{"formula": "O diffusion along the coincidence interface of Ir(111) with N-terminated TiN(111)", "case": "matched at 16:13 surface cells, rotated by 13.9°, TiN strained by 0.8% and 0.8%", "xc": "DFT-PBEsol", "remark": "the same calculation in r2SCAN missed its lab check; an idealized interface", "E(substitutional O) − E(most stable O state there) [eV]": 0.90}